Calculated properties

crystal; space group; case; method; remark; result
near-interfacial O_i defect in an a-HfO2/a-InGaZn4O7 stack; -; distance 0.3 Å into a-HfO2 from interface 2, bonding: 1 O (q = +2), 1 Hf + 1 In + 1 Zn (q = -2); TASK; "one site in one model; includes a wider rearrangement of the stack; the defect moves or rebonds away from this site; not converged with the cell's size; the same calculation in HSE06 missed its lab check"; (0/-2) charge transition level above the a-InGaZn4O7 VBM 1.02 eV
GaAs; F-43m; As on Ga's site at the As core of the perfect 60° dislocation, Burgers vector 1/2⟨110⟩, line along ⟨110⟩, glide plane (111), core structure: glide set, with a 5/7 ring and a single period, one defect per 16.0 Å of line; HSE06 on r2SCAN geometries; not checked against measurements; "stable q (core site, EF − EV = Eg/2) 0.00 e; lowest-formation-energy charge state in the bulk crystal, EF at midgap 1 e; (+2/0) transition level above the bulk valence band maximum for the defect at the dislocation core 0.60 eV; +2/+1 charge-state transition energy in the bulk crystal, away from the dislocation, referenced to the bulk valence band edge 0.50 eV; +1/0 charge-state transition energy in the bulk crystal, away from the dislocation, referenced to the bulk valence band edge 0.86 eV"
Sc in bcc Mo (at the Σ13 (431)[-111] STGB); -; 0.99 solutes per nm² of boundary; r²SCAN; this method missed its lab check; minimum segregation energy over all sites, relative to the most stable bulk Mo site (negative if bound) -0.73 eV
Pd atom inserted into amorphous Ru70Ta30; -; starting positions at the largest voids, after relaxation, mean over sites; PBEsol on r2SCAN geometries; "not checked against measurements; a learned potential made the glass; some hops end in hardly any well"; solution energy at the transition state of the lowest-barrier hop (bulk Pd reference) 1.94 eV
substitutional F on the O site in amorphous In-Zn-O (In:Zn = 1:5); -; on a fourfold-coordinated O site with Zn neighbors at 1.95, 1.96, 1.96 and 2.01 Å in the defect-free host; HSE; "a learned potential made the glass; not checked against measurements; one site in one model"; Fermi level, counted upwards from the conduction band minimum, at which the ion takes two electrons and parts into a neutral O vacancy and a distant ion (charge +1) 0.61 eV
tetragonal SrTiO3; I4/mcm, no. 140; defect pair of a fluorine atom occupying an oxygen lattice site and a magnesium atom occupying a titanium lattice site, charge 0, spin 1/2, on the O site with 4 Sr and 2 Ti at a mean 2.49 Å, about C1 symmetry, nucleus: O with 2 Ti at 1.93 to 2.00 Å and 2 Sr at 2.65 to 2.74 Å, 2.68 Å from the atom with the most spin; HSE; "this charge is never the stable one; some of the distortion may be the host's own"; "¹⁷O A-tensor eigenvalue of smallest magnitude 0.92 MHz; ¹⁷O principal hyperfine coupling constant (middle by magnitude) 1.24 MHz; ¹⁷O A-tensor eigenvalue of largest magnitude -29.5 MHz; core correction A1c to the ¹⁷O Fermi-contact hyperfine coupling 8.75 MHz"
Si–Si oxidation by HO2⁻(aq) in silicon modeled as the SiH2(SiH3)-SiH3 cluster; -; no further explicit waters, etchant at 1 mol/L, an alternative to the lowest path found, multistep oxidation; DLPNO-CCSD(T)/CBS//B3LYP-D4 plus ωB97M-V/SMD solvation; "this method missed its lab check; rough, as a constrained structure stands in for a saddle; with so few waters the barrier may be far off"; Δ‡G at 25 °C (greatest increase from the reactants or any preceding local minimum) 31.1 kJ/mol
Ga replacing As near the interface of Al2O3 on As-terminated GaAs(001); -; 1.5 Å into the GaAs from interface 2, the lower As-terminated (001) face of GaAs against Al2O3, at a site bonded to 1 Al + 1 As + 2 Ga; HSE; "one site in one model; includes a wider rearrangement of the stack; not converged with the cell's size; this method missed its lab check"; "U_eff (q = +1) -0.01 eV; U_eff (q = 0) 0.34 eV"
a bilayer of PtSSe (Se-Pt-S from the bottom) on PtS2 in AbC CaB stacking; -; sites lettered from the bottom, anions in capitals, strained to a common lattice; rev-vdW-DF2; not checked against measurements; Δφ (electrostatic potential in vacuum, above minus below) -610.1 mV
gaseous Te(SiH3)2; -; name: bis(silyl)tellurium; G0W0@ωB97X-D3(BJ)//ωB97X-D3(BJ); -; ionisation energy of occupied level 1, counted from the highest, degenerate levels grouped 8.5 eV
4H-SiC; -; beryllium atom occupying a silicon lattice site, 4H host, defect of charge -2 at the Si site having 4 C atoms between 1.89 and 1.90 Å away; r²SCAN; -; "mean Bader charge per atom for 4 C atoms lying 1.9 Å from the defect center -2.75 e; mean Bader charge per atom for 11 Si atoms lying 3.0 Å from the defect center 2.73 e"
bare monoclinic ZrO2(001); -; "etch step *Zr + *OH + HBr(g) → *Zr-Br + H2O(g) (HBr turning OH into H2O; once the site has reacted with 1 HBr), 1.07 nm² cell"; r2SCAN+rVV10; "the path doesn't form the gaseous product; the surface is metastable, as it has a lower form"; "Zr-Br distance at the transition state (a bond that the reaction forms) 3.07 Å; O-H distance at the transition state (a bond that the reaction forms) 1.39 Å; scissile Br–H bond length in the transition structure 1.58 angstrom; O-Zr distance at the TS (shorter of the two bonds cleaved) 2.20 angstrom; O-Zr distance at the TS (longer of the two bonds cleaved) 2.44 angstrom; lower bound on the wavenumber of the unstable (imaginary) mode at the TS 417 cm-1"